Simulation summary

| formula | case | theory | remark | transition-state energy relative to the separated reactants [eV] | activation barrier from the adsorbed state [eV] |
|---|---|---|---|---|---|
| amorphous SiO2 with 4.1 OH/nm² | reaction O-H* + Hf(NMe2)4 → O-Hf(NMe2)3* + HNMe2 (Hf(NMe2)4 = tetrakis(dimethylamido)hafnium) at a full inhibitor layer of methanesulfonic acid (bound by MeSO3H + OH* → CH3SO3* + H2O; 3.4 per nm²), less one molecule per cell,, lateral cell area: 1.45 nm² | HSE06-D3(BJ)//r²SCAN+rVV10 | not checked against measurements; an unconfirmed saddle; one patch of a glass that a learned potential made; the slab has a lower form | -0.76 | 0.07 |